Calculated properties

Crystal; Case; Method; Remark; net Mo deposition per ALD cycle at 100 °C [atoms/nm²]; net Mo deposition per ALD cycle at 200 °C [atoms/nm²]
thermal ALD of Mo on Mo(111) from MoH2Cp2, then N2H4; doses: 10 Pa for 2 s then 100 Pa for 10 s, with 5 s purges; a mean-field microkinetic model on optB88-vdW//rev-vdW-DF2 (worse than guessing on published processes); "this model missed its lab check; the precursor already loosens a ligand as it lands; the model has no sink for the precursor's carbon, so any that stays limits growth; saturation is unsure, as dense layers rebuild the surface; no growth of Mo, with solid C favoured; that may be false, as this functional puts deposition too far uphill"; 0.00; 0.00